- scandium zirconium arsenide Sc2ZrAs2 (#127): r2SCAN magnitude of CQ(Zr) 16.3 MHz, highest ν_NQR(Zr) 4.89 MHz, principal component of the electric field gradient at the arsenic site 4.60 ×10²¹ V/m², As quadrupolar asymmetry parameter ηQ 0.64, magnitude of CQ(As) 34.6 MHz, highest ν_NQR(As) 18.4 MHz
- scandium zirconium phosphide Sc2ZrP2 (#127): r2SCAN magnitude of CQ(Zr) 11.2 MHz, highest ν_NQR(Zr) 3.37 MHz, principal component of the electric field gradient at the phosphorus site 2.15 ×10²¹ V/m², P quadrupolar asymmetry parameter ηQ 0.61
- strontium palladium platinum germanide SrPdPtGe2 (#129): r2SCAN magnitude of CQ(Pd) 96.9 MHz, highest ν_NQR(Pd) 29.1 MHz
- scandium gold nitride Sc3AuN (#167): r2SCAN magnitude of CQ(N) 0.050 MHz, highest ν_NQR(N) 0.038 MHz
- LaPdAu2 (Pmmn): r2SCAN magnitude of CQ(Pd) 284 MHz, highest ν_NQR(Pd) 85.3 MHz
- MgVAsO6 (#163): r2SCAN magnitude of CQ(V) 2.93 MHz, highest ν_NQR(V) 0.629 MHz, principal component of the electric field gradient at the arsenic site 0.135 ×10²¹ V/m², As quadrupolar asymmetry parameter ηQ 0.00, magnitude of CQ(As) 1.02 MHz, highest ν_NQR(As) 0.508 MHz
- rubidium strontium bismuth bromide RbSrBiBr6 (#163): r²SCAN+rVV10 magnitude of CQ(Sr) 9.53 MHz, highest ν_NQR(Sr) 1.59 MHz, principal component of the electric field gradient at the bismuth site -0.37 ×10²¹ V/m², Bi quadrupolar asymmetry parameter ηQ 0.00, magnitude of CQ(Bi) 3.76 MHz, highest ν_NQR(Bi) 0.627 MHz
- ScZrAsP (#123): r2SCAN magnitude of CQ(As) 0.771 MHz, highest ν_NQR(As) 0.386 MHz, principal component of the electric field gradient at the phosphorus site 0.31 ×10²¹ V/m², P quadrupolar asymmetry parameter ηQ 0.00